First-principles data

Li2ZrMoO4 (P-6m2), (0001)-plane biaxial strain: -3%
functional: DFT (PBE)
mean density of states in a window of roughly ±0.2 eV centred on EF: 0.548 states/eV per atom

Sn3NiTe4 (R3m), in the unit cell of Pt3NiTe4
functional: DFT-LDA
mean density of states in a window of roughly ±0.2 eV centred on EF: 0.422 states/eV per atom